Simulation summary

Compound  Space group  System  Theory  Remark  Result
amorphous oxide with a metal composition of In:Ga:Zn = 3:2:1  -  In atom (bonded to 6 O at 2.06 to 2.32 Å), melt-quench model no. 7, without defects  r²SCAN with semicore states  such values missed their lab check, which had only other elements; a learned potential made the glass  ¹¹⁵In quadrupolar coupling constant C_Q 247 MHz
α-cristobalite SiO2(101) with 4.9 single silanols per nm²  -  reaction O-H* + O-Sn(NMe2)3* → (O)2Sn(NMe2)2* + HNMe2 (later ligand exchange; following O-H* + Sn(NMe2)4 → O-Sn(NMe2)3* + HNMe2; the grafted Sn is bonded to one O of the surface), 1.63 nm² cell  HSE06-D3(BJ)//r²SCAN+rVV10  r2SCAN+rVV10 missed its lab check on barriers; a higher saddle may lie on the way; the saddle covers only a later part of the step; the saddle covers only part of the step  backward activation energy from the adsorbed product complex 0.33 eV
product complex of the gas-phase protolysis Ru(CH3)Cp(CO)2 + CH3OH → Ru(CH3O)(CH3)(CO)2 + CpH  -  S = 0  ωB97X-D3(BJ)  -  H–C distance (bond formed in the reaction) 1.10 Å; H-C Mayer bond order (bond formed by the reaction) 0.92
SiC  No. 186  carbon recoil atom, 4H stacking, struck atom on one of the non-equivalent sites with 4 Si first neighbours, 0 K cell of 192 atoms, knock-on direction [-1 0.52 0.48 0.73], tilted 45° from the vector to a bonded neighbour, Si atom 4.3 Å ahead along the recoil line and 0.9 Å off it  r²SCAN molecular dynamics  -  max. PKA displacement (E_PKA = 11.9 eV) 1.51 Å; max. PKA displacement (E_PKA = 14.3 eV) 1.75 Å; max. PKA displacement (E_PKA = 17.2 eV) 2.08 Å; max. PKA displacement (E_PKA = 20.6 eV) 2.60 Å; max. PKA displacement (E_PKA = 24.8 eV) 3.38 Å; max. PKA displacement (E_PKA = 27.1 eV) 4.39 Å
the aqueous cleavage of the Mo-N bond of MoO2(OH)-NHMoO2OH (a cluster model of the oxidised surface of a nitride of Mo) by HF  -  3 further explicit waters, etchant at 1 mol/L, a path on which the metal first binds the new group  r²SCAN-D4/SMD//B3LYP-D4  this method missed its lab check; the metal has fewer neighbors than in many solids, so may react far more easily than its film; the metal may hold too few waters; ωB97M-V's barriers on metals are below measured ones; forms with a further bridge, which can be much lower, were left out  activation free energy at 25 °C (largest rise from the reactants or any earlier minimum) 10.7 kJ/mol; per-bond log10 TST rate (rate in s⁻¹) for 1 M etchant at T = 25 °C 10.9
amorphous Ga2O3 (a-Ga2O3)  -  O atom (neighbours Ga at 1.91 Å (which has 5 O), Ga at 1.92 Å (4 O), Ga at 1.96 Å (4 O); 2.16 Å from the defect) at an O vacancy (charge +2; the missing O was bonded to 3 Ga; nearest metals Ga at 1.9 Å, Ga at 2.4 Å, Ga at 2.7 Å, Ga at 3.0 Å and Ga at 3.2 Å), 1 eV broadening applied, energy calibrant: measured ZnO peak  LAK with a full core hole on r²SCAN geometries  not checked against measurements; a learned potential made the glass  σ_peak (O K-edge absorption, 1st of 3 peaks) 1.39 Mb; cross section at the 2nd of 3 maxima in the O K-edge NEXAFS 0.85 Mb; O K-edge XANES peak cross-section (peak 3 of 3) 0.45 Mb
bare Rh(111) surface  -  ordered monolayer of the carboxylic acid C7HF5O2 (R-COOH → RCOO* + ½ H2, R = pentafluorophenyl), 1-molecule cell, 2.68 molecules/nm²  rev-vdW-DF2  this kind of calculation missed its lab check; such tilts were far too large  tail-group tilt (from surface normal) 1 degrees
Si(100)-(2×1):H,OH in which every dimer carries one OH and one H and every OH sits on the same side of the row  -  etch step (*Si)2(*SiH)Si(OH) + HF(g) + HF(g) → (*Si)2(*SiH)SiF + HF(g) + H2O(g) (HF replacing OH, with a second HF as the proton's relay), lateral cell area of 1.18 nm²  ωB97M-V//r²SCAN+rVV10  r2SCAN+rVV10 missed its lab check on barriers; a barrierless path may exist; a higher saddle may lie on the way; the saddle covers only a later part of the step; the surface is metastable, as it has a lower form  E(TS) − E(adsorbed state) 0.72 eV; overall activation energy with desorption included, taken as the largest climb from any state to a later one 1.00 eV
the aqueous cleavage of the Si-N bond of SiF3-N(SiH3)2 (a cluster model of silicon nitride) by F⁻  -  1 further explicit water, etchant at 1 mol/L, associative path  DLPNO-CCSD(T)/CBS//B3LYP-D4 plus ωB97M-V/SMD solvation  this method missed its lab check; in ωB97M-V/SMD it lies below a neighboring minimum, so is no barrier from that side; with so few waters the separated reactants lie too high, so the etchant seems too reactive  G(TS1) − G(separated reactants) for Si–F formation at 25 °C 32.6 kJ/mol
normal Si-O bond close to the Si(001)/HfSiO4 interface  -  0.1 Å into the Si from interface 1, the upper (001) face of Si against HfSiO4, total charge 0, reaction: among the atoms of Si-O + H2O, a step that breaks O-H and forms Si-O and O-H  r²SCAN + transition-state theory with a kT/h prefactor  one path at one site in one model; a more direct path may be much lower; not checked against measurements  lg(kf/s⁻¹), ZPE-corrected, at 125 °C -8.8; lg(kf/s⁻¹), ZPE-corrected, at 400 °C 0.3; log10(k_reverse [s⁻¹]) at 125 °C, incl. ZPE 6.8; log10(k_reverse [s⁻¹]) at 400 °C, incl. ZPE 9.5
hexagonal La2O3  No. 164  N-for-O substitution adjacent to a Zr-for-La substitution (N_{O}–Zr_{La}), global-minimum configuration found for each charge state  DD-r²SCAN  the supercell may bias an open shell's anisotropy; not checked against measurements  lowest eigenvalue of the elastic dipole tensor in charge state +3, with the Fermi level at the VBM (positive for lattice expansion) 0.0 eV; middle eigenvalue of the elastic dipole tensor, charge state +3, EF at the valence band maximum (positive for lattice expansion) 2.3 eV; largest eigenvalue of the defect force-dipole tensor at charge +3, with the Fermi level at the valence band edge (positive when the defect expands the lattice) 4.3 eV
clean Mo(110) surface  -  C atom (bonded to 3 H and O; one of 3 alike) of intact adsorbed Si(nPr)(OMe)3, θ = 0.65 nm⁻²  r²SCAN ΔSCF on r²SCAN+rVV10 geometries  its lab check passed, but had no case like this; at best metastable, as a reacted form is lower  C 1s binding energy (referenced to the Fermi level, calibrated to one measured line) 286.79 eV
zircon-type HfSiO4  -  Si antisite on the Hf site adjacent to a Si antisite on the Hf site (Si_{Hf}–Si_{Hf}), charge +3, C1 symmetry, local vibrational mode: the 3rd highest of 4 found about its light atoms, in a phonon gap  r²SCAN  its lab check passed, but had no case like this; further local modes may be missing  Δω_harm (²⁸Si → ³⁰Si, both defect Si atoms) -5.2 cm^-1
O dangling bond (backed by one Ge) with added H near the interface of GeO2 on Ge(001) (model 2)  -  at a depth of 4.3 Å in amorphous GeO2 from interface 2  HSE06  one site in one model; a lower structure may be missing; its rebonding leaves an atom further out short of a bond; not checked against measurements  EB for H relative to H_i 4.1 Å into a-GeO2 (EF at Ge CBM, EB > 0 bound) 1.30 eV
gaseous Hf(CH3)4  -  -  ωB97X-D3(BJ)  -  dipole moment μ 0.01 D
reaction HCOOH* → HCO* + OH* on Ir(211) precovered with 1.6 (EtCp) per nm²  -  simulation cell of 1.82 nm² in the surface plane  harmonic transition-state theory on RPBE//rev-vdW-DF2  any barrier to entering the layer is left out  log10(sr) at 300 °C, with sr the reactive sticking coefficient without blocking by the layer -9.1
GaN(1-100)–SiO2 interface structure  -  Si atom (bonded to 1 H at 1.44 Å and 3 O at 1.59 to 1.60 Å; bonded to the added H; 1.9 Å into the amorphous SiO2 from the interface) at an N vacancy with added 2 H (charge 0; spin moment 1 μB; 0.3 Å into the amorphous SiO2 from the interface) in a stack  HSE06 ΔSCF  atoms' shifts narrowly missed their lab check; one small model of the interface; the mean of any spin-split line; atoms move off their sites; a lower structure may be missing; the frozen core made Si's shifts 12% too large in test molecules  ΔBE(Si 2p) vs. the interior mean of defect-free amorphous SiO2 -0.87 eV
amorphous oxide with a metal composition of In:Ga:Zn = 1:4:1  -  Ga atom (bonded to 4 O; 3.71 Å from the defect) at an O vacancy holding two H (charge +2; as one H on metal and a hydroxyl; the missing O was bonded to 2 Ga and 1 Zn; nearest metals Ga at 1.9 Å, Ga at 2.2 Å, Zn at 2.6 Å, Ga at 3.0 Å and Ga at 3.6 Å)  HSE06 on r²SCAN geometries  such values missed their lab check; a learned potential made the glass; the sign means little, as η is near 1  ⁷¹Ga quadrupole coupling C_Q (eQV_zz/h) 17.9 MHz
the reaction Ni(acac)2* → Ni(CH3C(O)CHC(CH2)O)(acac)* + H* on Al-terminated Ni2Al3(10-11)  -  acac: acetylacetonate  harmonic transition-state theory on r²SCAN+rVV10//rev-vdW-DF2  the same calculation in rev-vdW-DF2 missed its lab check on barriers  log10(kf/s⁻¹) at 200 °C 3.5; log10(kf/s⁻¹) at 300 °C 5.0; log10(kf/s⁻¹) at 400 °C 6.1; log10 of the reverse rate constant in s⁻¹ at 300 °C, per site at unit coverages 2.8; base-10 logarithm of the reactive sticking coefficient at 300 °C 0.0
interstitial H in a non-crystalline In-Sn-Zn mixed oxide (In:Sn:Zn = 4:1:1 by moles of metal)  -  avg. over sites  DD-PBE0  a learned potential made the glass; not checked against measurements; leaves out levels buried in the valence band, so may be too shallow; some of its traps are shallow in r2SCAN, and may ionise in a larger cell  occupied Kohn–Sham defect level relative to the CBM, q = -1, hydroxyl beside two trapped electrons -1.21 eV
aqueous cleavage of the Si-O bond of Si(OH)2F-OH by two HF  -  reactants plus 3 explicit H2O, preformed etchant complex conc. 1 M, associative mechanism  DLPNO-CCSD(T)/CBS//B3LYP-D4 plus ωB97M-V/SMD solvation  this method missed its lab check  activation free energy at 25 °C (largest rise from the reactants or any earlier minimum) 54.0 kJ/mol; log10(k_Eyring/s⁻¹) per bond at 25 °C with 1 mol/L pre-associated etchant 3.3
ruthenium (10-10) surface, bare before adsorption, with 2.2 × 10¹⁴ N atoms/cm² adsorbed  -  reaction N(g) → N(surface), lateral cell area of 0.92 nm²  r²SCAN+rVV10  this method missed its lab check; r2SCAN+rVV10's magnetism here may be an artefact  cumulative average reaction energy up to this coverage, starting from zero -5.59 eV
SiO2 model cluster Si(OH)F2-OSiH3 at the third transition state of its silicon–oxygen bond cleavage by H3PO4 in aqueous medium  -  6 further explicit waters, etchant at 1 mol/L, associative path; at this point: Si-O breaks  ωB97M-V/SMD//B3LYP-D4  -  WBI of the Si–O bond to the leaving group 0.22; IAO atomic charge at the Si centre 2.01 e; IAO charge on the leaving O -0.86 e
H-covered AlN(0001)-2×2 with N adatoms  -  reaction GeH4(g) + H* → GeH3* + H2(g) (exchange with a surface group; the molecule's H atom bonds to the surface group's H atom, and the rest of the molecule stays on the surface) at a surface N adatom, 1.00 nm² cell  transition-state theory on ωB97M-V//r²SCAN+rVV10  not checked against measurements  log10 of the reaction rate per free site in s⁻¹ from the gas at 1 Torr and 1100 °C -7.0; log10 of the reaction rate per free site in s⁻¹ from the gas at 1 Torr and 1350 °C -5.3; log10 of the reaction rate per free site in s⁻¹ from the gas at 1 Torr and 1600 °C -4.1
clean Al(100) surface after addition of 3.1 F/nm²  -  recoil ejection of AlF from the surface, whole AlF group kicked away from the surface along its normal, ligands shared with neighbours included, 7 Al-Al and 1 F-Al surface bonds, Al 3.82 Å below the topmost atom, 1.27 nm² slab cell at 0 K, single trajectory, 5.907 eV recoil  r²SCAN molecular dynamics  -  angle of departure from the surface normal as the recoiling Al2F4 comes clear 13 degrees; lateral kinetic energy of Al2F4 as it clears the surface 0.01 eV; rotational and vibrational kinetic energy of Al2F4 on leaving the surface 1.31 eV; lattice kinetic energy as the departing Al2F4 clears the slab 0.38 eV; largest displacement of any substrate atom when the Al2F4 fragment breaks free of the surface 0.26 Å
α-AlF3 (11-20) surface  -  ligand transfer F* + SiHCl(CH3)2 → Cl* + SiHF(CH3)2, which hands Cl to a top Al atom (originally bonded to 5 F), lateral cell area of 1.39 nm²  HSE06-D3(BJ)//r²SCAN+rVV10  r2SCAN+rVV10 missed its lab check on barriers; a lower path may exist; a more strongly bound state lies off this path; the ligand ends on another atom  overall activation energy with desorption included, taken as the largest climb from any state to a later one 0.90 eV
NbN  Fm-3m  in compression along [100], other stresses relaxed  r²SCAN  in r2SCAN the structure is unstable, or nearly so, even before it's strained  shortest interatomic distance d(Nb–N) at the highest stress for pairs that were neighbours before straining 1.69 Å; d_max(Nb–N) at peak stress over pairs that are neighbors at zero strain 2.47 Å
MgO  Fm-3m  Cr on Mg's site, charge 0, spin 2, about D4h symmetry, nucleus: O with 5 Mg at 2.05 to 2.11 Å and 1 Cr at 2.17 Å, 2.17 Å from the atom with the most spin, mean of 4 alike  HSE06  -  oxygen-17 hyperfine interaction tensor eigenvalue closest to zero -7.92 MHz; intermediate-magnitude principal value of the ¹⁷O hyperfine tensor -8.21 MHz; ¹⁷O HFC principal value Aii (greatest in magnitude) -9.81 MHz; core contribution to the ¹⁷O Fermi contact term 0.95 MHz
clean TiN(100)  -  reaction WCl5 → WCl4* + Cl* (dissociative adsorption), 1.16 nm² slab cell  r²SCAN+rVV10  its electronic state is in doubt  Bader atomic charge Q(Ti) of the reacting atom in the transition-state structure 1.77 e; Bader atomic charge Q(N) of the reacting atom in the transition-state structure -1.79 e; Bader atomic charge Q(W) of the reacting atom in the transition-state structure 1.50 e; Bader atomic charge Q(Cl) of the reacting atom in the transition-state structure -0.67 e
rutile GeO2:Nb (P42/mnm) with Nb_Ge on 4.17% of Ge sites, 1.5×10²¹ cm⁻³  -  neutral dopants in a periodic supercell, undoped r2SCAN lattice parameters, without SOC  HSE06 on r²SCAN geometries  not checked against measurements  calculated average energy of the spin-majority Nb d gap state, referenced to the valence-band maximum 2.53 eV; calculated lower edge of the majority-spin in-gap Nb d band relative to the VBM 2.53 eV; calculated maximum energy of the majority-spin Nb d-derived gap states above the VBM 2.54 eV; percent occupancy of the majority-spin Nb d level in the forbidden gap 100 %; niobium share of the majority-spin Nb d band in the band gap 80 %
gaseous Mo(acac)  -  name: (acetylacetonato)molybdenum  G0W0@ωB97X-D3(BJ)//ωB97X-D3(BJ)  not checked against measurements; a ground state's spin is unsure  vertical ionization energy from occupied level 7 (counted from the HOMO, degenerate levels as one) 10.5 eV; vertical ionization energy from occupied level 8 (counted from the HOMO, degenerate levels as one) 11.2 eV; vertical ionization energy from occupied level 9 (counted from the HOMO, degenerate levels as one) 11.6 eV; vertical ionization energy from occupied level 10 (counted from the HOMO, degenerate levels as one) 12.7 eV; vertical ionization energy from occupied level 11 (counted from the HOMO, degenerate levels as one) 13.3 eV; vertical ionization energy from occupied level 12 (counted from the HOMO, degenerate levels as one) 13.8 eV
GaN  -  Au-for-Ga substitution (Au_{Ga}), in the q = -2 charge state  PBEsol  from a small supercell, whose images affect the defect strongly; rough, as an atom is too loosely held to be harmonic  Au–N stretching force constant for the 2 nearest N neighbors 6.4 eV/Å²; spring constant for stretching between gold and the 3rd to 4th closest nitrogen atoms 2.5 eV/Å²